{"compound": "wurtzite GaN", "space_group": "P63mc", "system": "Na on Ga's site, charge -1, spin 1/2, about Cs symmetry, nucleus: Ga with 4 N at 1.87 to 1.98 Å, 3.96 Å from the atom with the most spin, mean of 2 alike", "method": "DD-PBE0 on HSE06 geometries", "CQ(⁶⁹Ga) [MHz]": -20.3, "N↑ − N↓ in the atom's Voronoi cell [electrons]": -0.001}
{"compound": "β-Ga₂O₃", "space_group": "C2/m", "system": "nitrogen at an interstitial site, charge +1, spin 1, about Cs symmetry, nucleus: Ga with 4 O at 1.79 to 2.01 Å, 2.69 Å from the atom with the most spin", "method": "hybrid DFT (HSE06)", "CQ(⁶⁹Ga) [MHz]": 74.0, "η_EFG": 0.02, "N↑ − N↓ in the atom's Voronoi cell [electrons]": 0.016, "integrated s spin density inside the atomic PAW sphere [electrons]": 0.003, "p contribution to the site's PAW-sphere spin magnetisation [electrons]": 0.011, "d contribution to the site's PAW-sphere spin magnetisation [electrons]": 0.007}
{"compound": "InGaZnO₄", "space_group": "P2/m", "system": "selenium replacing oxygen, Ga and Zn ordered in rows, charge +1, spin 1/2, on the O site with 2 Ga and 2 Zn at a mean 2.03 Å, about Cs symmetry, nucleus: Ga with 3 O at 1.81 to 1.88 Å and 1 Se at 2.33 Å, 2.33 Å from the atom with the most spin, mean of 2 alike", "method": "hybrid DFT (HSE06)", "remark": "this charge is never the stable one; the sign means little, as η is near 1", "CQ(⁶⁹Ga) [MHz]": 29.8, "η_EFG": 0.99}